Computed values

Q: What does r2SCAN give for a Ga atom (neighbours O at 1.78, 1.87, 1.87 and 1.94 Å; nearest metal Zn at 2.83 Å; 1.91 Å from the defect) at an O vacancy (charge +2; the missing O was bonded to 3 Ga; nearest metals Ga at 1.7 Å, Ga at 1.9 Å, Ga at 2.5 Å, Ga at 3.3 Å and Zn at 3.3 Å) in amorphous Ga-Zn oxide (Ga:Zn = 2:1) (remark: not checked against measurements; a learned potential made the glass; includes a lasting rearrangement of the glass; without the cell's charged background, about 0.2 eV higher per unit of positive charge; with the core hole its sign may differ)?
A: The initial-state Ga 1s binding energy relative to the average for gallium in the defect-free film is 0.32 eV and the initial-state Ga 1s core-level binding energy shift relative to the same atom in the defect-free structure is 0.71 eV.

Task: estimate the r2SCAN result for an O atom (bonded to 3 Ga; 2.46 Å from the defect) at interstitial H (charge -1; as a hydroxyl; nearest metals Ga at 2.3 Å, Ga at 2.4 Å, Ga at 2.6 Å, Ga at 3.0 Å and In at 3.3 Å) in amorphous InGaO_x (In/Ga = 1/2) (remark: such values missed their lab check; a learned potential made the glass; metals trap two of the electrons, and in HSE06 such forms are almost never as stable as charge +1).
Answer: ¹⁷O quadrupolar coupling constant C_Q 6.74 MHz and η (EFG) 0.13

Q: What does rev-vdW-DF2 give for the reaction Ir(EtCp)(CO)2* → Ir(CO)2* + (EtCp)* on Ir(111) (remark: this method missed its lab check; an adsorbate's ring lies on the surface, and has nearly left its metal)?
A: The transition-state energy relative to the adsorbed reactant is 0.39 eV.

Task: estimate the r2SCAN+rVV10 result for Bi2 cluster on Al(111) (minimum-energy surface-parallel geometry).
Answer: closest Bi···Bi contact within the cluster 3.16 angstrom, nearest-neighbor distance to a surface Al atom 2.79 angstrom, cluster net spin magnetic moment from Hirshfeld analysis 0.0 μB and cluster adhesion energy referenced to the unrelaxed gas-phase cluster in its supported shape (positive means bound) 3.88 eV

Task: estimate the r2SCAN+rVV10 result for a neutral S atom on Si's site in biaxially strained H-passivated Si(001)-2×1 (ε = −3.0%) (calculated in a cell of 2.22 square nanometers) (remark: a carrier lies partly on the slab's underside; includes a rearrangement of the surface; its k-points omit Γ, so the gap may be too wide).
Answer: highest occupied level of the slab (with S in the third atomic layer (under a dimer row), relative to vacuum) -4.68 eV, lowest unoccupied level of the slab (with S in the third atomic layer (under a dimer row), relative to vacuum) -3.95 eV, highest occupied level of the slab (with S in the ninth atomic layer, relative to vacuum) -4.02 eV and lowest unoccupied level of the slab (with S in the ninth atomic layer, relative to vacuum) -3.76 eV

Task: estimate the HISS result for interstitial hydrogen in ZnSe (overall spin moment 1 μB when the defect charge is 0, 0 μB when it is -1) (remark: one charge is never the lowest (negative U); such values missed their lab check).
Answer: vertical optical emission energy, conduction band to defect, charge 0 before capture 0.29 eV, vertical excitation energy from the defect level to the CBM, initial charge state -1 2.44 eV, vertical emission energy for radiative capture of a hole by the defect in charge state -1 0.42 eV and E_opt (vertical), hole photoionization to the valence band from charge 0 2.57 eV

Task: estimate the LAK on r2SCAN geometries result for an O atom (bonded to 2 In and 2 Zn; 2.90 Å from the defect) at an O vacancy holding one H (charge -1; as H on metal; the missing O was bonded to 1 In and 3 Zn; nearest metals In at 1.5 Å, Zn at 1.8 Å, Zn at 1.9 Å, Zn at 2.2 Å and In at 3.3 Å) in amorphous InZnO_x (In/Zn = 1/3) (remark: such values missed their lab check; a learned potential made the glass; it may ionize in a larger cell; metals trap two of the electrons, and in HSE06 such forms are almost never as stable as charge +1).
Answer: ¹⁷O quadrupolar coupling constant C_Q 1.47 MHz

Q: What does HSE06 give for iron substituting for aluminum in rhombohedral LaAlO3 in R-3c (overall spin moment 3 μB when the defect charge is +2, 2 μB when it is +1) (remark: the spin is unsure; such values missed their lab check)?
A: The Franck–Condon relaxation energy in charge state +2 after a vertical transition from charge state +1 is 0.72 eV, the S (q = +2, from the q = +1 geometry) is 15, the effective harmonic phonon energy of the q = +2 potential energy curve in the +2/+1 configuration coordinate diagram is 35 meV, the Franck–Condon relaxation energy in charge state +1 after a vertical transition from charge state +2 is 0.76 eV, the S (q = +1, from the q = +2 geometry) is 16 and the effective harmonic phonon energy of the q = +1 potential energy curve in the +2/+1 configuration coordinate diagram is 37 meV.

Q: What does PBE0-D3(BJ)/SMD//B3LYP-D4 give for HF-induced indium–oxygen bond cleavage in [In(OH)3–OSi(OH)3]⁻ (a molecular model of indium silicate) in aqueous medium (microsolvated by 3 extra waters, 1 mol/L etchant, metal binds the entering ligand first) (remark: this method missed its lab check; the change with temperature is unreliable; the metal has fewer neighbors than in many solids, so may react far more easily than its film; the metal may hold too few waters; ωB97M-V's barriers on metals are below measured ones; forms with a further bridge, which can be much lower, were left out)?
A: The decadic logarithm of the Eyring–Polanyi rate per bond in s⁻¹ at 80 °C with etchant at 1 mol dm⁻³ is 8.8.

Q: What does ωB97M-V/SMD//B3LYP-D4 give for the second saddle point along the reaction path for V–O bond rupture by HF in water-solvated VO(OH)2-OVO(OH)2 (cluster model for V2O5) (3 further explicit waters, etchant at 1 mol/L, a path on which the metal first binds the new group; at this point: H transfer)?
A: The WBI of the V–O bond to the leaving group is 0.62, the IAO charge on the central V atom is 1.50 e and the IAO charge on the leaving O is -0.80 e.

Task: estimate the r2SCAN result for a Zn atom (neighbours O at 2.00, 2.08 and 2.19 Å; H at 1.69 Å; nearest metal Zn at 2.71 Å; 1.69 Å from the defect) at an O vacancy with one H 2.8 Å away (charge -1; as H on metal; the missing O was bonded to 1 Ga and 2 Zn; the metals nearest to the vacant site are Zn at 1.5 Å, Ga at 1.6 Å, Zn at 1.9 Å, Zn at 3.2 Å and Zn at 3.5 Å) in amorphous Ga-Zn oxide (Ga:Zn = 1:5) (remark: not checked against measurements; a learned potential made the glass; metals trap two of the electrons, and in HSE06 such forms are almost never as stable as charge +1; without the cell's charged background, about 0.2 eV higher per unit of positive charge; with the core hole its sign may differ).
Answer: initial-state Zn 1s binding energy relative to the average for zinc in the defect-free film 0.62 eV and initial-state Zn 1s core-level binding energy shift relative to the same atom in the defect-free structure 0.17 eV

Task: estimate the DD-PBE0 on HSE06 geometries result for N on O's site next to a vacancy of Mg in MgO in Fm-3m (charge -1, spin 1, about C2v symmetry, nucleus: N with 5 Mg at 2.19 to 2.24 Å, part of the defect and with the most spin).
Answer: isotropic hyperfine parameter A_iso of ¹⁴N 14.7 MHz, ¹⁴N dipolar HFCC A_dip (A∥ = A_iso + 2A_dip) -20.2 MHz, e²Qq/h (¹⁴N) -7.56 MHz and spin density integrated over the atom's Voronoi cell 1.676 electrons

Q: What does r2SCAN+rVV10//rev-vdW-DF2 give for the step Al(CH3)ClI* → AlClI* + CH3* on the θ phase of CuAl2, (101) facet, Al/Cu-terminated (remark: this method puts whole depositions too far uphill)?
A: The ΔE_rxn (species adsorbed separately) is 0.16 eV.

Task: estimate the r2SCAN result for Co substituting for Al at the Σ5 (210)[001] symmetric tilt grain boundary in NiAl with the CsCl structure (1 solute atom per 0.73 nm²) (remark: not checked against measurements).
Answer: minimum segregation energy over all sites, relative to a substitutional site in bulk NiAl (negative if bound) -0.30 eV

Q: What does HISS give for antimony substituting for silicon in sinoite (Si2N2O) (spin state with total moment 1 μB for defect charge -2 and 0 μB for defect charge -3, metastable form of the defect at charge -2) (remark: one charge is never the lowest (negative U); the same atoms are lower as another defect; this method missed its lab check)?
A: The (2-/3-) CTL above the VBM is 5.81 eV and the (2-/3-) CTL below the CBM is 1.62 eV.

Task: estimate the RPBE//rev-vdW-DF2 result for CH3CH2OH(ads) → CH2CH2OH(ads) + H(ads) on Mo(110) at a CH2CHCH2 precoverage of 2.7 nm⁻² (1.12 nm² of surface per periodic cell) (remark: not checked against measurements).
Answer: ΔE_rxn (species adsorbed separately) 0.07 eV

Task: estimate the r2SCAN result for a Zn atom (bonded to 4 O at 1.96 to 2.06 Å) (the lower in coupling of 2 such) in amorphous In-Zn oxide (In:Zn = 1:5) (defect-free, quenched sample 4) (remark: such values missed their lab check; a learned potential made the glass).
Answer: ⁶⁷Zn quadrupole coupling C_Q (eQV_zz/h) 34.2 MHz and η (EFG) 0.18

Q: What does G0W0@ωB97X-D3(BJ)//ωB97X-D3(BJ) give for gaseous RuO3F (name: fluorotrioxoruthenium) (remark: not checked against measurements)?
A: The binding energy of occupied level 1, counted from the highest, with levels of like energy grouped is 10.7 eV, the binding energy of occupied level 2, counted from the highest, with levels of like energy grouped is 12.6 eV, the binding energy of occupied level 3, counted from the highest, with levels of like energy grouped is 13.1 eV, the binding energy of occupied level 4, counted from the highest, with levels of like energy grouped is 13.4 eV, the binding energy of occupied level 5, counted from the highest, with levels of like energy grouped is 14.1 eV and the binding energy of occupied level 6, counted from the highest, with levels of like energy grouped is 14.7 eV.

Q: What does HSE06 on r2SCAN geometries give for an O atom (bonded to 3 In and 1 Zn; 3.71 Å from the defect) at interstitial H (charge -1; as a hydroxyl; nearest metals In at 2.6 Å, Ga at 2.6 Å, In at 2.6 Å, In at 2.6 Å and Ga at 2.9 Å) in amorphous phase of In-Ga-Zn-O with 3:2:1 cation stoichiometry (remark: such values missed their lab check; a learned potential made the glass; it may ionize in a larger cell; metals trap two of the electrons, and in HSE06 such forms are almost never as stable as charge +1)?
A: The ¹⁷O quadrupolar coupling constant C_Q is -1.28 MHz.

Q: What does ωB97X-D3(BJ) give for the gas-phase proton-transfer reaction SiI3OCH3 + HI → SiI4 + CH3OH?
A: The distance between the Si and O atoms of the reacting bond in the first reactant is 1.62 angstrom, the Mayer bond order of the first reactant's reacting silicon–oxygen bond is 1.32, the Hirshfeld charge of Si in the first reactant is 0.27 e, the second reactant's reacting H–I bond length is 1.61 angstrom and the H–I Mayer bond order in the second reactant (reacting bond) is 0.99.

Q: What does G0W0@ωB97X-D3(BJ)//ωB97X-D3(BJ) give for gaseous Sc(NH2)(OEt)2 (name: amidodiethoxoscandium) (remark: not checked against measurements)?
A: The binding energy of occupied level 13, counted from the highest, with levels of like energy grouped is 23.6 eV, the binding energy of occupied level 14, counted from the highest, with levels of like energy grouped is 24.9 eV, the binding energy of occupied level 15, counted from the highest, with levels of like energy grouped is 29.6 eV and the binding energy of occupied level 16, counted from the highest, with levels of like energy grouped is 38.3 eV.

Task: estimate the r2SCAN result for an O atom (neighbours Ga at 1.86 Å (which has 4 O), In at 2.09 Å (5 O), In at 2.19 Å (6 O); 2.49 Å from the defect) at interstitial H (charge -1; as H on metal; nearest metals Zn at 1.6 Å, In at 1.9 Å, Ga at 2.5 Å, Ga at 3.0 Å and Ga at 3.4 Å) in amorphous phase of In-Ga-Zn-O with 1:1:2 cation stoichiometry (remark: not checked against measurements; a learned potential made the glass; usually not the lowest form at this charge; includes a lasting rearrangement of the glass; without the cell's charged background, about 0.2 eV higher per unit of positive charge; with the core hole its sign may differ).
Answer: initial-state O 1s binding energy relative to the average for oxygen in the defect-free film -0.40 eV and initial-state O 1s core-level binding energy shift relative to the same atom in the defect-free structure -0.56 eV

Q: What does r2SCAN+rVV10 give for a slab model of the tetragonal HfO2 (001) surface (P42/nmc, free-standing, 6 cation layers) (indices for (a, b, c) = (3.6, 3.6, 5.2) Å, 2 H2O(ads) per 25 Å² on each side) (remark: not checked against measurements; the film left that phase as it relaxed, and what it became depends on the search)?
A: The excess shear stress per face along the 5.04 Å cell edge (absolute value) is 0.91 N/m.

Q: What does r2SCAN give for polar Pca2₁ Hf0.5Zr0.5O2 containing Zn on 3.12% of cation sites together with compensating O-site vacancies on 1.56% of O sites (0% biaxial strain relative to the polar phase's (001) plane, lowest-energy orientation for this phase, one Zr16Hf15ZnO63 SQS cell) (remark: not checked against measurements)?
A: The relative energy (polar Pca2_1 film = 0) is 0.0 meV per formula unit.

Q: What does PBEsol on rescaled r2SCAN geometries give for (111) cleavage through a layer of substitutional Mn on Rh sites in Rh in Fm-3m (Mn areal density 4.0 nm⁻², i.e. 1 per 4 in-plane primitive cells, uncharged cell, interlayer spacing 2.19 Å at the cut) (remark: not checked against measurements)?
A: The change in unrelaxed cleavage energy per Mn atom with respect to the pristine crystal is 0.01 eV, the ideal cleavage strength (rigid separation, estimated at the opening where the r2SCAN stress peaks) is 36.7 GPa and the relative shift of the maximum traction from the pure-crystal value, estimated at the opening of maximum traction in r2SCAN is -3.1 %.

Task: estimate the HSE06 on r2SCAN+rVV10 geometries result for sphalerite-structure ZnS:Mg (41.7 at.% of cations) (σ = 0, single SQS configuration, Zn28Mg20S48) (remark: not checked against measurements).
Answer: valence-band maximum relative to that of the wurtzite phase, aligned at the anions -0.02 eV and ΔEc relative to wurtzite (anion-aligned) -0.06 eV

Q: What does rev-vdW-DF2 on r2SCAN+rVV10 geometries give for the reaction As-Se + HF → As-F + H-Se of one molecule with one As-Se bond in As2Se3 (amorphous) (bond with min. ETS among those tested) (remark: barely checked against measurements; a learned potential made the glass; probably about 0.2 eV too low, to judge by coupled cluster on molecules)?
A: The ΔE‡ relative to the molecule's lowest minimum beside the bond is 0.69 eV.

Q: What does ωB97M-V//ωB97X-D3(BJ) give for gaseous Mo(HCOO)I3 (remark: the singlet is spin-contaminated, so the true gap may be twice this)?
A: The relative energy of the singlet (triplet taken as zero) is 35.1 kJ mol⁻¹.

Task: estimate the result of a mean-field microkinetic model on r2SCAN+rVV10//rev-vdW-DF2 (worse than guessing on published processes) for thermally driven atomic layer deposition of TiSi2 on TiSi2(111) (C54 phase, Si termination) with the [Ti(N(CH3)2)4] half-cycle followed by the SiH3Cl half-cycle (doses: 10 Pa for 2 s then 100 Pa for 10 s, with 5 s purges) (remark: this model missed its lab check; growth from the precursor alone may be false; the model has no sink for the precursor's carbon, so any that stays limits growth; saturation is unsure, as dense layers rebuild the surface; no growth of TiSi2, with solid SiC favoured; that may be false, as this functional puts deposition too far uphill).
Answer: net Si deposition per ALD cycle at 100 °C 0.0052 atoms/nm², net Si deposition per ALD cycle at 200 °C 0.00 atoms/nm² and net Ti deposition per ALD cycle at 200 °C 0.00 atoms/nm²

Task: estimate the rev-vdW-DF2 result for an ordered monolayer of the thiol C4H10S (R-SH → RS* + ½ H2, R = butyl) on bare RuAl(110) (3.19 molecules per nm², 2 per cell) (remark: r2SCAN+rVV10's magnetism here may be an artefact).
Answer: no. of gauche bonds in tails 0 per cell, average number of bonds formed with the substrate 2 per molecule and average distance from the adsorbate's S to the surface Ru atoms it is bonded to 2.33 angstrom

Q: What does r2SCAN give for the recoil ejection of Ge from the surface of Si0.5Ge0.5(100)-(2×1) with one H per dimer atom and 4.9 F per nm² substituted for H (kick along the outward normal to the Ge atom, which has 2 Ge-Si and 1 Ge-Ge bonds to the surface and lies 2.62 Å below the highest atom, 1.22 nm² cell at 0 K) (remark: Bader's method divides the host's own bonds unreliably)?
A: The q_Bader of the kicked Ge (before the kick) is -0.03 e, the mean Bader charge ⟨q_Ge⟩ of its bonding partners before the recoil is 0.14 e and the mean Bader charge ⟨q_Si⟩ of its bonding partners before the recoil is 0.22 e.

Q: What does r2SCAN-D4/SMD//B3LYP-D4 give for the aqueous cleavage of the Zn-O bond of Zn(OH)(H2O)2-OIn(OH)2(H2O) (a cluster model of an oxide of In, Ga, Zn or Sn, such as IGZO or ITO) by H2O2 (keeping its O-O bond) (microsolvated by 3 extra waters, 1 mol/L etchant, metal binds the entering ligand first) (remark: this method missed its lab check; includes the metal's uptake of water; the metal may hold too few waters; forms with a further bridge, which can be much lower, were left out)?
A: The Gibbs free energy of the reactant complex relative to the separated reactants at 25 °C is -27.3 kJ mol⁻¹, the G(TS1) − G(separated reactants) for Zn–O formation at 25 °C is -14.1 kJ mol⁻¹, the ΔG for forming the first intermediate, with the bond unbroken and a new non-water ligand on the metal, from the separate reactants at 25 °C is -23.7 kJ mol⁻¹, the ΔG‡(TS2, H transfer) measured from the separated reactants at 25 °C is -25.6 kJ mol⁻¹, the Gibbs free energy of the second intermediate (bond intact, new non-water ligand on the metal) relative to the separated reactants at 25 °C is -22.7 kJ mol⁻¹ and the G(TS3, Zn-O breaking) − ΣG(isolated reactants) at 25 °C is 3.9 kJ mol⁻¹.